According to r2SCAN+rVV10, an unsupported (011) nanosheet comprising 8 cationic layers of antipolar Pbca-ZrO$_{2}$ (indexed on a 10.1 × 5.3 × 5.1 Å cell, with 6 H2O taken up on each face per 74 Å² cell) (remark: not checked against measurements) has a cation interlayer distance d_1,2, counted from the surface and averaged over the two sides of the slab of 1.782 Å, a cation interlayer distance d_2,3, counted from the surface and averaged over the two sides of the slab of 1.858 Å, a cation interlayer distance d_3,4, counted from the surface and averaged over the two sides of the slab of 1.817 Å and a cation interlayer distance d_4,5, counted from the surface and averaged over the two sides of the slab of 1.838 Å.
According to r2SCAN+rVV10, a free-standing (001) film of 6 cation layers cut from monoclinic (P21/c) Hf0.5Zr0.5O2 (Hf and Zr in alternate planes, with 1 × (3 O replaced by 2 N) on each face per 27 Å² cell) (remark: not checked against measurements) has an out-of-plane distance between metal-ion layers 1 and 2, numbered from the termination with the higher vacuum level of 2.509 Å, an out-of-plane distance between metal-ion layers 2 and 3, numbered from the termination with the higher vacuum level of 2.613 Å, an out-of-plane distance between metal-ion layers 3 and 4, numbered from the termination with the higher vacuum level of 2.626 Å, an out-of-plane distance between metal-ion layers 4 and 5, numbered from the termination with the higher vacuum level of 2.613 Å and an out-of-plane distance between metal-ion layers 5 and 6, numbered from the termination with the higher vacuum level of 2.421 Å.
At the r2SCAN+rVV10 level, a suspended 2-cation-layer-thick membrane cut parallel to the (101) plane of polar orthorhombic HfO$_{2}$ (Pmn2_1) (indexed on a 3.4 × 5.1 × 3.8 Å cell, bare, faces named by its polarization as cut) (remark: not checked against measurements; the film left that phase as it relaxed, and what it became depends on the search) shows a d_1,2 (cation layers numbered from the P+ surface) of 2.742 Å.